First-principles data

Within r2SCANh, a W_Ta center in Ta2VO6 (space group P42/mnm, No. 136) (1 of 8 replaced) (remark: not the ground state) is found to have a computed widest gap near the Fermi level of 0.747 eV, a computed gap between filled and empty levels of 0.747 eV, a net spin moment of the cell of 11 μB and a largest spin moment on one atom of 2.511 μB.
A neutral As vacancy in Rb2AsP2 (space group Fmmm) (30-atom cell) was studied in DFT (LDA) (remark: doubtful: the moment doesn't fit the electron count, so bands are partly filled on this k-mesh), where its computed widest gap near the Fermi level equals 0.225 eV and its computed gap between filled and empty levels equals 0.000 eV.